Within r2SCAN, Ba3AmRu2O9 (P63/mmc) is found to have an average volume per atom of 14.9 Å³ per atom.
AgAlO2 (silver aluminate) (R3m) was studied in r2SCAN, where its ab-plane hole mass equals 2.6 mₑ and its effective mass of holes in the c direction equals 0.88 mₑ.
Within r2SCAN, MgCu4Zn8 (I4/mmm) is found to have an elastic stiffness constant C11 of 217 GPa, an elastic stiffness constant C12 of 49.6 GPa, an elastic stiffness constant C13 of 58.9 GPa, an elastic stiffness constant C33 of 203 GPa, an elastic stiffness constant C44 of 43.9 GPa and an elastic stiffness constant C66 of 27.2 GPa.
Within r2SCAN, Ac4O2Se3F2 (P-3m1) is found to have an energy separation between the two highest valence bands of 0.00 eV.
Within r2SCAN+rVV10, beta-antimony(III) telluride (C2/m) is found to have an elastic stiffness constant C46 of 0.1 GPa.
C10H22Br2N2 (C2/c) was studied in r2SCAN+rVV10, where its m_e* at 14° from [101] equals 1.2 mₑ, its m_e* at 14° from [10−1] equals 1.4 mₑ and its electron m* (∥ b) equals 1.9 mₑ.
Within r2SCAN, BaCuZn (P-6m2) is found to have a shear modulus μ of 8.2 GPa, a Young's modulus of 22.8 GPa, a ν of 0.39, a ρ_calc of 5.59 g/cm³, a bulk modulus B of 35.3 GPa and a universal elastic anisotropy index of 0.46.
GeSb2Te4 (GST124) (Pbam) was studied in r2SCAN+rVV10, where its Sb NQCC (absolute value) equals 240 MHz and its Sb NQR frequency ν_NQR (highest line) equals 71.7 MHz.